Calculated properties

Task: estimate the r2SCAN result for P substituting for Ni at the coincidence interface of Pnma NiSi(010) with Ta-terminated WC-type TaN(0001) (most stable site, one solute atom per 1.42 nm², matched at 5:19 surface cells, rotated by 7.4°, TaN strained by 3.5% and -3%) (remark: an idealized interface, with no sites tried inside the TaN).
Answer: shortest P–Ni interatomic distance involving the solute 2.28 angstrom, shortest P–Si interatomic distance involving the solute 2.39 angstrom, shortest P–Ta interatomic distance involving the solute 2.53 angstrom, Bader charge on the P solute atom -1.10 e and phosphorus solute atomic volume from Voronoi analysis 13.2 Å³